Computed values

- HfZrSe4, sheet: DFT (LDA) (remark: doubtful: the gap is so narrow that the bands may be inverted) me* 0.27 mₑ
- BiCuF4 in R-3m, No. 166: DFT (r2SCAN) me* 0.90 mₑ
- Sn2BiNaO6 in P4mm, No. 99, at 4.5 GPa: DFT (r2SCAN) me* 0.31 mₑ
- CrCl3, two-dimensional (2D) nanosheet: LDA+U me* 3.35 mₑ
- cubic SnSrO3: MS2 me* 0.21 mₑ
- Ga3Fe in P42/mnm, No. 136, +3% isotropic strain within the (001) plane: DFT-PBE (remark: doubtful) me* 1.27 mₑ
- ZnInGaTe4 in C2: DFT-PBEsol (remark: doubtful: it relaxed to a cell whose proportions differ from the given one's by over 8%) me* 0.09 mₑ
- SnNa4S4 in P-421c, No. 114, under uniaxial strain of -2% in the [110] direction: DFT-PBE me* 0.32 mₑ